Simulation summary

cubic BN, C_B–Hᵢ, charge -2, atom: B with 3 N at 1.46 to 1.60 Å and 1 C at 1.59 Å, 1.6 Å from the defect | HSE06 ΔSCF on r2SCAN geometries (remark: such values missed their lab check, which had only other elements) | core-level B 1s binding-energy shift (relative to the perfect crystal): -2.89 eV
4H-SiC (P6₃mc, No. 186), B_C–Si_C, 4H polytype, charge +1, on the C site with 4 Si at 1.89 Å, atom: B with 4 Si at 1.92 to 2.12 Å, part of the defect | PBEsol ΔSCF on r2SCAN geometries (remark: such values missed their lab check, which had only other elements; less sure, as charge may have moved towards the hole) | core-level B 1s binding-energy shift (relative to B on Si's site at charge -1): -1.29 eV